Simulation summary

## orthorhombic Ba₂AgSi₃ (space group Fddd, no. 70), As atom occupying a Si lattice site (As(Si)), site 16f at 0.12 0.47 0.12
r2SCAN with HSE06 band edges results
E(+1/0) - E_VBM: 0.16 eV
E_CBM - E(+1/0): 0.01 eV

## polar orthorhombic HfO₂ (space group Pca2₁, no. 29), Ti–vacancy complex (Ti(Hf)–V(O))
DFT-HSE06 results
E(-2/-4) - E_VBM: 5.60 eV
E_CBM - E(-2/-4): 0.49 eV

## rhombohedral LaIr₃Si₇ (space group R3̄c, no. 167), (0001) slab, terminated by a half-occupied layer of La over 3 Si, from the bulk band edges
DFT-HSE06 results
IP: 4.01 eV

## Na2BiCl6 (space group C2/m)
DFT-HSE06 results
calculated band gap of the monolayer: 0.93 eV

## tetragonal Ag₂CuSbS₄ (space group I4̄2m, no. 121), (110) slab, terminated by a half-occupied layer of Ag₂S₂ over CuSbS₂
DFT-r2SCAN results
shift of the outer Ag atoms toward the vacuum, relative to the slab midplane: -0.69 Å
shift of the outer S atoms toward the vacuum, relative to the slab midplane: 0.07 Å

## hexagonal ZnO (space group P6₃mc, no. 186), (112̄0) slab, terminated by ZnO over ZnO
DFT-r2SCAN results
shift of the outer Zn atoms toward the vacuum, relative to the slab midplane: -0.22 Å
shift of the outer O atoms toward the vacuum, relative to the slab midplane: 0.01 Å

## arsenopyrite-type RhP₂ (space group P2₁/c, no. 14), (010) slab, terminated by P over Rh
DFT-r2SCAN results
directionally averaged tensile surface stress: 0.4 N/m

## monoclinic MnNbS₄ (space group P2/m, no. 10)
r2SCAN+rVV10 results
exfoliation energy per unit area: 20.0 meV Å⁻²
energy of exfoliation: 68 meV per atom
interlayer binding energy for an energetically more favourable stacking: 22.2 meV Å⁻²
Fermi-level DOS of the isolated layer: 0.33 per eV per atom
work function of the layer: 5.65 eV

## hexagonal SmZnTl (space group P6₃/mmc, no. 194), (112̄1) slab, terminated by Sm over ZnTl
DFT-r2SCAN results
E_vac − E_F: 3.56 eV

## diamond cubic Si (space group Fd-3m), Ge on Si's site next to interstitial Ni
DFT-HSE06 results
remark: Ge_Si–Ni_i(+1) is lower with its parts further apart
magnetic moment (q = +1): 1 μ_B

## triclinic SrZr(PO₄)₂ (space group P1̄, no. 2), La atom occupying a Sr lattice site (La(Sr))
r2SCAN with HSE06 band edges results
remark: further charges may be stable
E(+1/0) - E_VBM: 4.71 eV
E_CBM - E(+1/0): 1.38 eV

## tetragonal NdBi₂O₄I (space group P4/mmm, no. 123), F atom occupying an O lattice site (F(O))
DFT-HSE06 results
remark: further charges may be stable; 4f levels left out
E(+1/0) - E_VBM: 2.04 eV
E_CBM - E(+1/0): 0.00 eV

## tetragonal Zn₃BeTe₄ (space group I4̄2m, no. 121), N atom occupying a Te lattice site (N(Te)), in the growth that favours it most
r2SCAN+rVV10 with HSE06 band edges results
E_f(q = 0, E_F = E_VBM): 3.97 eV
E_f(q = -1, E_F = E_VBM): 4.04 eV

## ZrGeO4 (space group I41/a), interstitial Zr, in the growth that favours it most
r2SCAN with HSE06 band edges results
remark: further charges may be stable
ΔH_f (E_F = E_VBM + E_g/2): 4.57 eV

## T2-phase Ta₅GeB₂, (110) slab, terminated by 2 Ta over Ta₂Ge₂ and, on the other side, terminated by B over Ta₄B₂
DFT-r2SCAN results
mean specific surface energy: 3.09 J/m^2
mean direction-averaged surface stress (tensile positive): 2.5 N/m

## rhombohedral BaCe(CO₃)₂F (space group R3̄m, no. 166), (0001) slab, terminated by a half-occupied layer of Ba over F, from the bulk band edges
r2SCAN+U results
electron affinity: 0.40 eV